Computed values

When the second transition state in the aqueous cleavage of the Si-Si bond of SiH2(OH)-SiH(SiH3)2 (a cluster model of silicon) by HF (3 further explicit waters, etchant at 1 mol/L, associative path; at this point: Si-Si breaks) is calculated with B3LYP-D4/C-PCM, the Si-Si distance (bond to the leaving group) is 3.420 Å and the magnitude of the imaginary frequency is 54 cm-1.
When the second transition state in the aqueous cleavage of the Si-Si bond of Si(OH)F-Si on an edge of a ten-atom cage cut from silicon and capped with H, as on a (100) face (a cluster model of silicon) by OH⁻ (3 further explicit waters, etchant at 1 mol/L, associative path; at this point: Si-Si breaks) is calculated with B3LYP-D4/C-PCM, the Si-Si distance (bond to the leaving group) is 3.004 Å and the magnitude of the imaginary frequency is 63 cm-1.
When gaseous Si(SiMe3)Cl3⁺ (doublet, cation of: trichloro(trimethylsilyl)silane) is calculated with ωB97X-D3(BJ), the Si-Si distance is 2.620 Å, the Si-Cl distance (center to ligand) is 1.992 Å, the Cl-Si-Cl angle (at the central atom) is 115 degrees and the Cl-Si-Si angle (at the central atom) is 103 degrees.
When the second intermediate in the aqueous cleavage of the Si-Si bond of Si(SiH3)2(OH)-SiH3 (a cluster model of silicon) by F⁻ (6 further explicit waters, etchant at 1 mol/L, associative path; at this point: with the bond broken and a new group on the center) is calculated with B3LYP-D4/C-PCM, the Si-Si distance (bond to the leaving group) is 4.158 Å, the Si-F distance (new bond) is 1.645 Å and the angle between the new bond and the bond to the leaving group is 107 degrees.
When the first transition state in the aqueous cleavage of the Si-Si bond of Si(SiH3)2(OH)-SiH3 (a cluster model of silicon) by HF2⁻ (4 further explicit waters, etchant at 1 mol/L, associative path; at this point: Si-F forms and 2 H transfers) is calculated with B3LYP-D4/C-PCM, the Si-Si distance (bond to the leaving group) is 2.345 Å, the magnitude of the imaginary frequency is 121 cm-1, the Si-F distance (forming bond) is 2.179 Å and the angle between the forming bond and the bond to the leaving group is 78 degrees.
When aqueous SiH2(OH)-SiH2BH3⁻ (before any attack on the bond shown by the dash) is calculated with B3LYP-D4/C-PCM (remark: continuum solvation is poor at so high a charge), the Si-Si distance (bond to the leaving group) is 2.347 Å.
We ran B3LYP-D4/C-PCM on SiH2(OH)-Si(SiH3)3(aq) (before any attack on the bond shown by the dash) and found that its Si-Si distance (bond to the leaving group) is 2.339 Å.
We ran B3LYP-D4/C-PCM on the second intermediate in the aqueous cleavage of the Si-Si bond of Si(GeH3)2(OH)-SiH3 (a cluster model of SiGe) by F⁻ (3 further explicit waters, etchant at 1 mol/L, associative path; at this point: with the bond broken and a new group on the center) and found that its Si-Si distance (bond to the leaving group) is 4.122 Å, its Si-F distance (new bond) is 1.646 Å and its angle between the new bond and the bond to the leaving group is 100 degrees.
We ran B3LYP-D4/C-PCM on the first transition state in the aqueous cleavage of the Si-Si bond of Si(SiH3)(OH)2-SiH3 (a cluster model of silicon) by HF2⁻ (3 further explicit waters, etchant at 1 mol/L, associative path; at this point: Si-F forms and 2 H transfers) and found that its Si-Si distance (bond to the leaving group) is 2.339 Å, its magnitude of the imaginary frequency is 100 cm-1, its Si-F distance (forming bond) is 2.247 Å and its angle between the forming bond and the bond to the leaving group is 75 degrees.
When the gas-phase oxidative addition Mo(CH2CHCH2)Cp(CO) + Si2H6 → Mo(CH2CHCH2)(SiH3)2Cp(CO) is calculated with ωB97X-D3(BJ), the Si-Si distance (broken bond, in the product) is 4.60 Å, the Si-Si Mayer bond order (broken bond, in the product) is 0.00, the Mo-Si distance (new bond in the product) is 2.52 Å, the Mo-Si Mayer bond order (new bond in the product) is 0.81 and the Hirshfeld charge on the Mo in the product is 0.32 e.
We ran B3LYP-D4/C-PCM on the intermediate in the aqueous oxidation of the Si-Si bond of SiF2-Si on an edge of a ten-atom cage cut from silicon and capped with H, as on a (100) face (a cluster model of silicon) by H2O2 (3 further explicit waters, etchant at 1 mol/L, multistep oxidation; at this point: adduct) and found that its Si-Si distance (bond to the leaving group) is 2.372 Å, its Si-O distance (new bond) is 1.851 Å and its angle between the new bond and the bond to the leaving group is 85 degrees.
We ran B3LYP-D4/C-PCM on the first transition state in the aqueous oxidation of the Si-Si bond of SiF-Si at a corner of a ten-atom cage cut from silicon and capped with H, as on a (111) face (a cluster model of silicon) by peracetic acid (3 further explicit waters, etchant at 1 mol/L, multistep oxidation; at this point: Si-O forms and H transfer) and found that its Si-Si distance (bond to the leaving group) is 2.411 Å, its magnitude of the imaginary frequency is 108 cm-1, its Si-O distance (forming bond) is 2.211 Å and its angle between the forming bond and the bond to the leaving group is 170 degrees.
When the second transition state in the aqueous cleavage of the Si-Si bond of SiHF2-SiH3 (a cluster model of silicon) by OH⁻ (3 further explicit waters, etchant at 1 mol/L, associative path; at this point: Si-Si breaks) is calculated with B3LYP-D4/C-PCM, the Si-Si distance (bond to the leaving group) is 3.040 Å and the magnitude of the imaginary frequency is 122 cm-1.
When aqueous SiHF-Si on an edge of a ten-atom cage cut from silicon and capped with H, as on a (100) face (before any attack on the bond shown by the dash) is calculated with B3LYP-D4/C-PCM, the Si-Si distance (bond to the leaving group) is 2.346 Å.
When the third transition state in the aqueous cleavage of the Si-Si bond of SiHF2-SiH3 (a cluster model of silicon) by HF2⁻ (3 further explicit waters, etchant at 1 mol/L, associative path; at this point: Si-Si breaks) is calculated with B3LYP-D4/C-PCM, the Si-Si distance (bond to the leaving group) is 3.085 Å and the magnitude of the imaginary frequency is 134 cm-1.
When the first transition state in the aqueous cleavage of the Si-Si bond of SiH2(OH)-Si(GeH3)3 (a cluster model of SiGe) by HF (3 further explicit waters, etchant at 1 mol/L, associative path; at this point: Si-F forms and 2 H transfers) is calculated with B3LYP-D4/C-PCM, the Si-Si distance (bond to the leaving group) is 2.368 Å, the magnitude of the imaginary frequency is 546 cm-1, the Si-F distance (forming bond) is 1.941 Å and the angle between the forming bond and the bond to the leaving group is 87 degrees.